Calculated properties

formula, space group, case, theory, result
Ge₂V₂Te₅, P-3m1, -, DFT (LDA), DOS within ~0.2 eV of EF 0.858 states/eV per atom; electron spin polarization in an energy window around EF 95.06 %; largest on-site spin moment 2.547 Bohr magnetons
In₄NP₂Sb, P-4m2, -, PET-OMAD-S (machine-learned potential), ΔHf 0.01 eV atom⁻¹
FeRhNiAl, Pmmm, -, DFT-r2SCAN, DOS within ~0.2 eV of EF 0.614 states/eV per atom; average vF 3.299 10⁵ m/s; electron spin polarization in an energy window around EF -64.03 %; largest on-site spin moment 3.140 Bohr magnetons
CoPd, R-3m, under biaxial strain of -1.5% in the (10-10) plane, MACE-MPA-0 (machine-learned potential), E(ε) − E(0) 6.306 meV atom⁻¹; mean biaxial stress (tension positive) -5.120 GPa